Calculated properties

1. Nb6BC3 in Amm2, #38: r2SCAN ⟨d_NN⟩ for C 2.290 Å
2. Si8GeC3 in Pm, #6: PBEsol ⟨d_NN⟩ for C 1.565 Å, ⟨d_NN⟩ for Ge 1.987 Å